Calculated properties

dissociation of adsorbed HCOOH into adsorbed HCOO and H on Mo(111) by harmonic transition-state theory on rev-vdW-DF2 (remark: this method missed its lab check on barriers) → log10 of the forward rate constant in s⁻¹ (200 °C) 9.0, log10 of the forward rate constant in s⁻¹ (300 °C) 9.6, log10 of the forward rate constant in s⁻¹ (400 °C) 10.1, log10 of the backward rate constant in s⁻¹ (300 °C, per site at unit coverages) -0.6, log10 of the reaction probability per collision from the gas (300 °C) 0.0
dissociation of adsorbed NH<sub>3</sub> into adsorbed NH<sub>2</sub> and H on Ru(0001) with 1.3 preadsorbed ethylbenzene molecules per nm², 1.59 nm² cell, PhEt: ethylbenzene by harmonic transition-state theory on rev-vdW-DF2 (remark: this method missed its lab check on clean surfaces' barriers) → log10 of the forward rate constant in s⁻¹ (200 °C) 1.0, log10 of the forward rate constant in s⁻¹ (300 °C) 3.1, log10 of the forward rate constant in s⁻¹ (400 °C) 4.6, log10 of the backward rate constant in s⁻¹ (300 °C, per site at unit coverages) 1.2, log10 of the reaction probability per collision from the gas (300 °C, if the layer doesn't block it) -4.5